Q: What does r²SCAN give for α-Ge3N4?
A: The pressure coefficient dω/dp of the highest optical phonon is 5.8 cm-1/GPa, the −∂ln ν/∂ln V for the topmost phonon mode is 1.19, the lowest mode gamma of vibrations at 50 cm-1 or higher is -1.2 and the B is 186 GPa.
When it is measured, the bulk modulus is 178 GPa (α).

Task: estimate the r²SCAN result for trigonal NaNiIO6 (#149) (at a temperature of 600 K).
Answer: lattice thermal conductivity κL of an individual 100 nm crystallite along the a axis 6.7 W/m·K, single-grain lattice thermal conductivity κl (b axis, 100 nm grain) 6.7 W/m·K and lattice contribution to the thermal conductivity along c within one grain of size 100 nm 0.71 W/m·K